First-principles data

LDA predicts that AgZnVO4 (I-4) has a calculated minimum direct band gap of 2.340 eV.

TASK gives the (11-20) surface of MgAcReO6 (P312) (7.9 Å film) a calculated minimum direct band gap of 1.532 eV.

r2SCAN+rVV10 gives a two-dimensional crystal of PdN₂O₆ (P2₁/c) (1L) a calculated minimum direct band gap of 1.963 eV.

HISS gives the (100) surface of In3Al2AsSb4 (C2) (19.8 Å film) a calculated minimum direct band gap of 1.494 eV.

HSE06 gives In₄GaPSb₄ (010) (Cm) (4.5-Å-thick slab) a calculated minimum direct band gap of 1.976 eV.

r2SCAN+rVV10 predicts that MgPbS₂ (11-20) (R-3m) (5.8-Å-thick slab) has a calculated minimum direct band gap of 0.617 eV.

r2SCAN predicts that α-rubidium telluride (110) (9.4-Å-thick slab) has a calculated minimum direct band gap of 2.021 eV.

HSE06 gives the (100) surface of CsMgBi (P4/nmm) (7.5 Å film) a calculated minimum direct band gap of 0.989 eV.

HISS gives a two-dimensional crystal of B₇N₄P₃ (Cm) (1L) a calculated minimum direct band gap of 2.593 eV.

r2SCAN+D3(BJ) predicts that a two-dimensional crystal of ordered Mg₀.₅Cd₀.₅I₂ (P2/m) (1L) has a calculated minimum direct band gap of 2.993 eV.

sX-LDA gives Pb₄SSeTe₂ (010) (Cm) (4.4-Å-thick slab) a calculated minimum direct band gap of 1.587 eV.

HISS predicts that scandium triiodide (R-3) has a calculated minimum direct band gap of 3.829 eV.

HSE06 gives ordered Cd₀.₄Zn₀.₆S (010) (Cm) (3.9-Å-thick slab) a calculated minimum direct band gap of 3.521 eV.

HSE06 gives ordered Cd₀.₈Zn₀.₂S (11-20) (R3m) (6.1-Å-thick slab) a calculated minimum direct band gap of 2.818 eV.

HSE06 predicts that NaMg₂InSe₄ (100) (I-42m) (9.4-Å-thick slab) has a calculated minimum direct band gap of 2.238 eV.

HISS+SOC gives platinum(IV) sulfide (001) (Fd-3m) (12.5-Å-thick slab) a calculated minimum direct band gap of 1.354 eV.

LDA predicts that NaICl₂ (P6₃/mmc) has a calculated minimum direct band gap of 1.278 eV.

HSE06 predicts that Rb₂PdO₂ (010) (Cmc2₁) (5.6-Å-thick slab) has a calculated minimum direct band gap of 1.571 eV.

HSE12 predicts that B₂NP (110) (Pmc2₁) (5.0-Å-thick slab) has a calculated minimum direct band gap of 3.554 eV.

HISS+SOC gives MoSSe (Pnnm) a calculated minimum direct band gap of 1.889 eV and a directional harmonic mean hole mass ⟨1/m_h*⟩⁻¹ of 0.770 mₑ.

PBEsol predicts that Ga₄NP₂Sb (11-20) (P3m1) (7.6-Å-thick slab) has a calculated minimum direct band gap of 0.724 eV.

HLE17 predicts that Cd₂HgO₃ (R-3m) has a calculated minimum direct band gap of 0.884 eV.

HSE06 gives Cd₂HgTe₃ (Cmc2₁) a calculated minimum direct band gap of 0.996 eV.

MS1 predicts that La₂Y₄Sn₃O₂ (101) (I4/mmm) (9.1-Å-thick slab) (remark: doubtful: the gap is so narrow that the bands may be crossed or inverted) has a calculated minimum direct band gap of 0.033 eV.

HISS gives Mg2STe (I-42d) a calculated minimum direct band gap of 3.770 eV.

PBEsol predicts that CaYO₂Cl (010) (C2/m) (3.9-Å-thick slab) has a calculated minimum direct band gap of 3.666 eV.

HSE06 gives a two-dimensional crystal of Cu₂MoSe₄ (I-42m) (1L) a calculated minimum direct band gap of 2.135 eV.

HSE06+D3 predicts that Zr2Se3Te (Cm) has a calculated minimum direct band gap of 0.527 eV.

HSE06 predicts that InAl₂P₂As (100) (I-4m2) (6.0-Å-thick slab) has a calculated minimum direct band gap of 1.322 eV.

HSE06 predicts that InGa₂B₂Sb₅ (R3m) (remark: doubtful) has a calculated minimum direct band gap of 0.281 eV.

HSE06 predicts that Cu2HgIn2S5 (Cm) has a calculated minimum direct band gap of 0.757 eV and a directional harmonic mean hole mass ⟨1/m_h*⟩⁻¹ of 0.387 mₑ.

r2SCAN+rVV10 gives GeBiSbTe₄ (Pm) a calculated minimum direct band gap of 0.369 eV. When GeBiSbTe4 (trigonal, R-3m) is measured, the band gap is 0.2 eV.